First-principles data

According to r2SCAN+D3(BJ), a sheet of orthorhombic TaPtTe5 (Cmcm, no. 63) (2L) has an energy of cleavage of 0.42 J/m^2.